A nanosheet of BN (boron nitride) (space group P-6m2, no. 187) (5 layers) was studied in r²SCAN, where its conduction-band effective mass equals 0.51 m0. Within rev-vdW-DF2, ordered W0.5Mo0.5Te2 (space group C2/m, no. 12) (remark: doubtful) is found to have a conduction-band effective mass of 0.48 m0. Within BLYP, ordered Zn0.5Cd0.5In2O4 (space group F-43m, no. 216) is found to have a conduction-band effective mass of 0.17 m0. Within GGA-PBE, scandium indium aluminum nitride (ScIn2Al3N6) (space group Cm, no. 8) is found to have a conduction-band effective mass of 0.24 m0.